A Ga atom (bonded to 4 O at 1.82 to 1.89 Å) in amorphous indium gallium oxide with an atomic In:Ga ratio of 1:2 (pristine, quenched model 6) was studied in HSE06 on r²SCAN geometries (remark: such values missed their lab check; a learned potential made the glass), where its C_Q(⁷¹Ga) equals 24.6 MHz.